When Al5Fe2 in C2/m (spin-paired calculation) is calculated with r2SCAN meta-GGA, the theoretical density is 4.15 g/cm^3, the cohesive energy of the solid is 4.05 eV per atom and the electronic density of states at the Fermi level N(EF) is 0.389 per eV per atom. Measurements on Al5Fe2 (Cmcm) find a density of 3.963 g/cm³ (X-ray).
When CoF6Hf in P-1 is calculated with r2SCAN+U, the theoretical density is 4.96 g/cm^3 and the E_hull (compound itself excluded from the hull) is 15 meV per atom.
We ran rev-vdW-DF2 on Te3Y in Cmcm and found that its theoretical density is 6.54 g/cm^3, its E_hull (compound itself excluded from the hull) is -13 meV per atom and its electronic density of states at the Fermi level N(EF) is 0.24 per eV per atom.
We ran r2SCAN+rVV10 on ClCrS in Pmmn and found that its theoretical density is 3.32 g/cm^3, its E_hull (compound itself excluded from the hull) is 0 meV per atom and its cohesive energy of the solid is 4.01 eV per atom.
We ran r2SCAN meta-GGA on Ga2PtY in Cmcm and found that its theoretical density is 9.60 g/cm^3, its cohesive energy of the solid is 4.89 eV per atom and its electronic density of states at the Fermi level N(EF) is 0.35 per eV per atom.
We ran r2SCAN meta-GGA on CuPdSe2 in Pmna and found that its theoretical density is 6.36 g/cm^3, its E_hull (compound itself excluded from the hull) is 30 meV per atom, its cohesive energy of the solid is 3.52 eV per atom and its electronic density of states at the Fermi level N(EF) is 0.29 per eV per atom.
When F6RaTh in R-3m is calculated with r2SCAN+rVV10, the theoretical density is 6.67 g/cm^3 and the cohesive energy of the solid is 5.91 eV per atom.
We ran DFT (PBE) on CuScSn in F-43m and found that its theoretical density is 6.21 g/cm^3, its cohesive energy of the solid is 4.15 eV per atom and its electronic density of states at the Fermi level N(EF) is 0.18 per eV per atom.
When UCoNi in Imma is calculated with r2SCAN meta-GGA, the theoretical density is 14.20 g/cm^3 and the electronic density of states at the Fermi level N(EF) is 0.98 per eV per atom.
When Mn2Ni2O11Sr4 in R-3m is calculated with r2SCAN meta-GGA, the theoretical density is 5.15 g/cm^3 and the cohesive energy of the solid is 5.13 eV per atom.
When AgHg2S4Tl in I-4 is calculated with r2SCAN+rVV10, the theoretical density is 6.87 g/cm^3, the cohesive energy of the solid is 2.61 eV per atom and the electronic density of states at the Fermi level N(EF) is 0.005 per eV per atom.
When Ag2ThF6 in P-62m is calculated with r2SCAN+rVV10, the theoretical density is 7.42 g/cm^3 and the cohesive energy of the solid is 5.03 eV per atom.